First-principles data

Crystal	Case	Theory	Remark	Longest Nb–I bond in the adsorbed species [angstrom]
NbI$_{5}$ on CH$_{3}$-covered, Si-terminated NbSi$_{2}$(10-12) (CH$_{3}$ coverage 6.5 nm⁻²)	supercell area of 1.53 nm²	rev-vdW-DF2	the surface itself rearranges; includes a transfer of charge that depends on the cell, and is probably overstated; may include a further rebuilding of the surface	2.76